Calculated properties

Ge2Sn (I-4m2)
functional: LDA
volume: 25.4 A^3/atom

tetragonal CaScSb (P4/nmm, No. 129)
functional: PET-OMat-S (machine-learned potential)
volume: 27.7 A^3/atom